crystal; symmetry; system; functional; remark; electron effective mass [mₑ]
Cu2CsI3; Cmcm; under biaxial strain of +0.75% in the (010) plane; DFT (PBE); -; 0.27
Bi2Sb2Se3STe2; R3m; -; PBE+D3(BJ); -; 0.13
CdTeMoO6; P-421m; -4.5% biaxial strain in the (001) plane, other dimensions held; rev-vdW-DF2; -; 1.22
AlScO3; I4/mcm; -; MS2; -; 1.21
Al2GaBN4; P3m1; -; DFT (PBEsol); -; 0.31
ZrCdN2; R-3m; -; DFT (PBE); doubtful; 0.23
ScInO3; P63/mmc; -; DFT (PBE); -; 0.31
NaOH; R3m; -; DFT (PBEsol); -; 0.43
GeSb2SeTe3; -; 2D sheet, uniaxially strained by -0.5% along a shortest lattice vector; GLLB-SC; -; 0.12
MoWS3Se; P3m1; (0001) in-plane biaxial strain of +2.4%, no out-of-plane cell relaxation; DFT (LDA); -; 0.36
Mo3WS3Te5; Pm; at a pressure of 2 GPa; GLLB-SC; -; 0.56
TaAlO4; P-4m2; -; DFT (PBEsol); doubtful; 0.79
W2TeO9; Cmmm; uniaxial strain ε = -2.4% along [100]; DFT (PBE); doubtful; 0.26
ordered Hf0.5Zr0.5O2; Pmmn; under biaxial strain of -0.75% in the (001) plane; DFT (PBEsol); -; 0.91
WMoSe4; P-3m1; at 3 GPa; rev-vdW-DF2; -; 0.50
SnHfS4; P-3m1; at a pressure of 0.5 GPa; DFT (PBEsol); -; 0.42
AlGa2P3; P63mc; -; RPBE+D3; -; 0.34
In2GaSb3; Cm; -; LAK; doubtful: the gap is so narrow that the bands may be inverted; 0.02
Al2GaInN4; Pm; under biaxial strain of +1% in the (001) plane; DFT (PBE); -; 0.20
CdZn3Se2Te2; Pm; -; DFT (PBEsol); -; 0.07
AgSc2NaO4; C2/m; -; WC; -; 0.46
GeS; Pnma; on the lattice of GeSe; DFT (r2SCAN); -; 0.34
Zn2SiO4-II; -; under biaxial strain of -0.75% in the (001) plane; DFT (r2SCAN); -; 0.35
Ti2ZrHfO8; Cm; -; RPBE; doubtful: the cell may not be fully relaxed; 0.84